First-principles data

ωB97X-D3(BJ) gives an intermediate in the gas-phase ligand-exchange reaction ZrF$_4$ + TiCl$_4$ → ZrClF$_3$ + TiCl$_3$F (singlet, with both the old and the new bonds) a r(Ti–F) for the bond made in the reaction of 2.05 Å and a titanium-fluorine bond order from Mayer analysis for the bond that the reaction forms of 0.40.

ωB97X-D3(BJ) gives an intermediate in the gas-phase ligand-exchange reaction TiHF$_3$ + AlH$_3$ → TiH$_2$F$_2$ + AlH$_2$F (singlet, with both the old and the new bonds) a Ti–F distance (bond broken in the reaction) of 2.00 Å, a Ti-F Mayer bond order (bond broken by the reaction) of 0.37, an Al–H distance (bond broken in the reaction) of 1.74 Å, an Al-H Mayer bond order (bond broken by the reaction) of 0.42, a r(Ti–H) for the bond made in the reaction of 1.81 Å and a titanium-hydrogen bond order from Mayer analysis for the bond that the reaction forms of 0.55.

ωB97X-D3(BJ) predicts that the reaction of TiF$_4$ with HBr to form TiBrF$_3$ and HF in the gas phase has a distance between the Ti and F atoms of the reacting bond in the first reactant of 1.74 Å, a Mayer bond order (MBO) of the reactive Ti–F bond in the first reactant of 0.98, a Hirshfeld stockholder charge of the first reactant's titanium atom of 0.84 e, a length of the reacting H–Br bond in the second reactant of 1.42 Å and a Mayer bond index for the H-Br bond that reacts in the second reactant of 0.99.

ωB97X-D3(BJ) gives the gas-phase insertion reaction of GeH$_2$ with TiF$_4$ giving Ti(GeH$_2$F)F$_3$ (remark: the bond is only partly broken in the product) a r_Ti–F (broken bond, product geometry) of 2.09 Å, a Mayer bond order (MBO) of the cleaved Ti–F bond in the product of 0.35, a length of the newly formed Ti–Ge bond in the product of 2.52 Å, a Mayer bond order (MBO) of the newly formed Ti–Ge bond in the product of 0.87, a length of the newly formed Ge–F bond in the product of 1.90 Å and a Mayer bond order (MBO) of the newly formed Ge–F bond in the product of 0.54.